{"formula": "La3CuSnS7", "sg": "P63", "case": "Ag substituting for Cu, 1 in 4", "xc": "vdW-DF2", "calculated width of the largest electronic gap close to E_F [eV]": 1.896, "calculated energy separation between the highest filled and lowest empty states [eV]": 1.896}
{"formula": "tetragonal NiAg₈", "sg": "#139", "case": "Hᵢ⁰ center, 27-atom cell, μ_i = μ_i(pure element)", "xc": "PET-OMat-S (machine-learned potential)", "defect formation enthalpy ΔH_f [eV]": 0.1}
{"formula": "tetragonal MoRhPt", "sg": "#107", "xc": "MACE-MPA-0 (machine-learned potential)", "Voigt–Reuss–Hill shear modulus [GPa]": 121.0, "polycrystalline Young's modulus (Hill) [GPa]": 314.1, "elastic constant C11 [GPa]": 439.2, "elastic constant C12 [GPa]": 144.4, "elastic constant C13 [GPa]": 187.4, "elastic constant C33 [GPa]": 410.4}
{"formula": "triclinic ScSeS(110) surface", "sg": "#2", "case": "t_film = 11.5 Å", "xc": "LDA", "CBM depth below vacuum [eV]": 4.7}
{"formula": "tetragonal RhNi₃(100) surface", "sg": "#139", "case": "t_film = 3.5 Å", "xc": "r2SCAN", "remark": "doubtful: it includes the strain energy of another functional's geometry", "surface energy σ [J m⁻²]": 2.4}
{"formula": "cubic RhNiAuIn", "sg": "#216", "case": "V_Ni⁰ center, 32-atom cell, μ_i = μ_i(pure element)", "xc": "PBEsol", "defect formation enthalpy ΔH_f [eV]": 0.3}
{"formula": "Pt5Cu", "sg": "P4/mmm", "case": "(110) surface, 7.8 Å film", "xc": "LDA", "remark": "doubtful", "electronic DOS in a window of about ±0.2 eV centered on the Fermi energy [states/eV per atom]": 1.474}
{"formula": "AgInGeSe4", "sg": "I-4", "case": "neutral Ag vacancy, 35-atom cell, from the pure elements", "xc": "r2SCAN+D3(BJ)-ATM", "defect formation enthalpy ΔH_f [eV]": 1.3}
{"formula": "NaCl-type InP", "case": "W_In center, x_W = 25%", "xc": "r2SCAN", "electronic DOS in a window of about ±0.4 eV centered on the Fermi energy [states/eV per atom]": 0.568}
{"formula": "Bi₂In₂Sb₂Te₉", "case": "Mg_Bi center in a sheet, substitution level 1/4", "xc": "vdW-DF-cx", "remark": "doubtful", "E_vac − E_F [eV]": 5.2}
{"formula": "tetragonal BaMnFeAs₂(100) surface", "sg": "#119", "case": "t_film = 7.9 Å", "xc": "WC", "electronic DOS in a window of about ±0.2 eV centered on the Fermi energy [states/eV per atom]": 0.967, "maximum atom-resolved spin moment [μ_B]": 3.724}
{"formula": "orthorhombic ZrTiGeSi₃", "sg": "#20", "case": "Zr_Ge⁰ center, 36-atom cell, μ_i = μ_i(pure element)", "xc": "AM05", "remark": "doubtful: it includes the strain energy of another functional's geometry", "defect formation enthalpy ΔH_f [eV]": 1.0}
{"formula": "orthorhombic Fe₂CoPtB₂", "sg": "#42", "xc": "PBEsol", "electronic DOS in a window of about ±0.2 eV centered on the Fermi energy [states/eV per atom]": 0.846, "electron spin polarization in an energy window around E_F [%]": -40.52, "maximum atom-resolved spin moment [μ_B]": 2.062}
{"formula": "orthorhombic Pb₂CdSe₂Te(010) surface", "sg": "#71", "case": "t_film = 6.1 Å", "xc": "r2SCAN", "nearest-neighbor distance averaged over all atoms [angstrom]": 2.832, "vertical distance between the film's topmost and bottommost nuclei [angstrom]": 4.342, "closest atom–atom distance [angstrom]": 2.809}
{"formula": "Ba2BiNbO6", "sg": "R3", "case": "neutral Nb interstitial, 30-atom cell, from the pure elements", "xc": "LDA", "remark": "doubtful: it includes the strain energy of another functional's geometry", "defect formation enthalpy ΔH_f [eV]": -0.4}
{"formula": "Ti3GaC", "sg": "P4/mbm", "case": "(101) surface, 11.8 Å film", "xc": "LDA", "E_vac − E_F [eV]": 3.5}